crystal; space group; functional; remark; result
CuTiZr; Cmmm, No. 65; HSE06; -; cell volume per atom 17.5 Å^3/atom
BaCaFeO6Sr; P42/mmc, No. 131; r2SCAN+rVV10; doubtful: it includes the strain energy of another functional's geometry; relative energy E_rel (reference: F-43m ordering) -2.178 meV atom⁻¹
GdLu5N6; C2/m, No. 12; HSE06; -; "hole effective mass (harmonic mean over directions) 0.311 mₑ; highest spin magnetic moment among all atomic sites 6.953 μ_B"
Hg4Pb2SSe5; P3m1, No. 156; r2SCAN; -; cell volume per atom 31.9 Å^3/atom